formula; symmetry; theory; remark; formation energy per atom [eV atom⁻¹]
LaPb2TaO6; R3; DFT (LDA); doubtful: it includes the strain energy of another functional's geometry; -2.53